Task: estimate the r2SCAN+rVV10 result for the (1 1 0) orthorhombic carbon disulfide surface (#64).
Answer: surface energy σ 0.11 J/m2

Task: estimate the r2SCAN meta-GGA result for the (1 0 3) orthorhombic CrGaSe₃ surface (#62).
Answer: surface energy σ 0.43 J/m2

Task: estimate the r2SCAN meta-GGA result for the (112̄2) hexagonal NiMnAs surface (#189).
Answer: surface energy σ 1.14 J/m2

Q: What does r2SCAN+rVV10 give for the (3 1 0) monoclinic Bi₂TlAu₂ surface (#12)?
A: The surface energy σ is 0.61 J/m2.

Q: What does r2SCAN meta-GGA give for the (0 0 1) orthorhombic Nb₃B₄ surface (#71)?
A: The surface energy σ is 3.22 J/m2.

Q: What does r2SCAN+rVV10 give for the (0001) rhombohedral Sn₂K₂O₃ surface (#166)?
A: The surface energy σ is 0.39 J/m2.

Q: What does r2SCAN meta-GGA give for the (1 0 0) tetragonal SnMgK₂S₄ surface (#82)?
A: The surface energy σ is 0.42 J/m2.

Task: estimate the r2SCAN meta-GGA result for the (0 1 0) monoclinic GdTlNa₂Cl₆ surface (#4).
Answer: surface energy σ 0.19 J/m2

Q: What does r2SCAN meta-GGA give for the (0 0 1) triclinic Nb₁₄Ba₁₃O₄₂ surface (#2)?
A: The surface energy σ is 1.32 J/m2.

Q: What does r2SCAN meta-GGA give for the (110) surface of monoclinic ZrO2 (P21/c)?
A: The surface energy σ is 1.46 J/m2.
Measurements on ZrO2 (monoclinic, P21/c) find a mean surface energy of 3.4 J/m² (surface enthalpy, anhydrous surface, averaged over facets, calorimetry on nanoparticles).

Task: estimate the r2SCAN+rVV10 result for the (2 1 1) tetragonal ZnCa₂AsN surface (#123).
Answer: surface energy σ 1.07 J/m2

Q: What does r2SCAN meta-GGA give for the (2 1 1) tetragonal Cu₄CaP₂ surface (#136)?
A: The surface energy σ is 1.00 J/m2.

Q: What does r2SCAN meta-GGA give for the (1 1 0) cubic AlY surface (#221)?
A: The surface energy σ is 1.14 J/m2.

Task: estimate the r2SCAN meta-GGA result for the (213̄1) rhombohedral AlCo₄Si₃ surface (#146).
Answer: surface energy σ 2.27 J/m2

Task: estimate the r2SCAN meta-GGA result for the (0 2 3) orthorhombic Ga₂SrTe₄ surface (#66) (remark: may be polar).
Answer: surface energy σ 0.32 J/m2

Q: What does r2SCAN meta-GGA give for the (0 1 1) orthorhombic CuTi₄N₂ surface (#63)?
A: The surface energy σ is 2.33 J/m2.

Task: estimate the r2SCAN+rVV10 result for the (1 1 0) tetragonal PtSe surface (#131).
Answer: surface energy σ 1.03 J/m2

Q: What does r2SCAN+rVV10 give for the (2 0 1) orthorhombic CdBaSb₂ surface (#62)?
A: The surface energy σ is 0.65 J/m2.

Task: estimate the r2SCAN meta-GGA result for the (202̄5) rhombohedral Cu₃IrLa₂ surface (#166) (remark: perhaps lowered by a distortion).
Answer: surface energy σ 0.91 J/m2

Task: estimate the r2SCAN meta-GGA result for the (1 1 0) CsCl-type RuSc surface.
Answer: surface energy σ 2.04 J/m2

Q: What does r2SCAN meta-GGA give for the (1 1 1̄) monoclinic CuPt₇Rh₁₆ surface (#8)?
A: The surface energy σ is 2.45 J/m2.

Q: What does r2SCAN meta-GGA give for the (1 0 0) tetragonal PtTi₂ScN surface (#140)?
A: The surface energy σ is 2.10 J/m2.

Task: estimate the r2SCAN meta-GGA result for the (1 1 0) cubic Mo₇W surface (#229).
Answer: surface energy σ 3.09 J/m2

Task: estimate the r2SCAN meta-GGA result for the (100) surface of Ba8MgZn15O24 (Fmm2).
Answer: surface energy σ 0.84 J/m2

Task: estimate the r2SCAN+rVV10 result for the (0 0 1) tetragonal AgTmTe₂ surface.
Answer: surface energy σ 0.52 J/m2

Q: What does r2SCAN meta-GGA give for the (112̄1) hexagonal PdEr₂Si₃ surface (#191)?
A: The surface energy σ is 1.45 J/m2.

Task: estimate the DFT (PBEsol) result for the (0001) hexagonal SnGaSr surface (#194).
Answer: surface energy σ 0.79 J/m2

Task: estimate the r2SCAN meta-GGA result for the (1 0 0) orthorhombic bismuth niobate surface (#36).
Answer: surface energy σ 0.79 J/m2

Q: What does r2SCAN meta-GGA give for the (1 0 0) triclinic VAl₆Lu₁₇O₃₆ surface (#1) (remark: may be polar)?
A: The surface energy σ is 1.76 J/m2.

Task: estimate the r2SCAN meta-GGA result for the (11-20) surface of Ba8Pt7ZrTe8O48 (P312).
Answer: surface energy σ 1.75 J/m2

Q: What does r2SCAN meta-GGA give for the (112) surface of Fe5AlSi4 (P4/mmm) (no spin)?
A: The surface energy σ is 2.63 J/m2.

Task: estimate the r2SCAN meta-GGA result for the (1 0 3) tetragonal AgPdHf₄ surface (#123).
Answer: surface energy σ 1.79 J/m2